CuIr3Tm2 (space group R-3m) was studied in DFT (PBEsol), where its formation energy equals -0.70 eV per atom.

β-platinum diiodide (non-spin-polarized) was studied in r2SCAN+rVV10, where its shear modulus equals 11 GPa and its Young's modulus equals 28 GPa.

Within DFT (PBE), La2N2S3Y2 (space group C2/m) is found to have a volume of 23.4 Å³ per atom.

Experiment gives AlPt (P213) a density of 12.8 g/cm³ (X-ray). B20 AlPt (space group P213) was studied in r2SCAN meta-GGA, where its density equals 12.70 g/cm³, its energy above competing phases equals -82 meV/atom, its cohesive energy equals 5.75 eV/atom and its states at Fermi level equals 0.14 per eV per atom.

Within r2SCAN meta-GGA, CrMoNi2P4 (space group P-6m2) is found to have a density of 6.23 g/cm³, an energy above competing phases of 49 meV/atom, a cohesive energy of 4.52 eV/atom and a states at Fermi level of 0.33 per eV per atom.

Ba6NiHgSn (space group Immm) (no spin) was studied in r2SCAN meta-GGA, where its density equals 5.22 g/cm³, its cohesive energy equals 2.55 eV/atom and its states at Fermi level equals 1.058 per eV per atom.

Li15Gd2Cu3 (space group P4/mmm) was studied in r2SCAN+rVV10, where its volume equals 19.9 Å³ per atom.

Within PBEsol+DMFT at 600 K, paramagnetic, Ba2FeO4 (space group Cmce) (double counting: following, kelvin: 600) is found to have a gap of the paramagnet by DMFT of 0.7 eV, a paramagnet's largest lasting local moment along one axis by DMFT of 3.8 μB and a largest instantaneous local moment along one axis by DMFT of 3.98 μB.